Formula & Symmetry & Functional & Remark & Mixing enthalpy with respect to R3̄m Y₅Sc₃As₈ and R3̄m Y₅Sc₃P₈ [meV atom⁻¹] \\
\hline
Y₅Sc₃As₄P₄ & #12 & LDA & doubtful: it includes the strain energy of another functional's geometry & 7.023 \\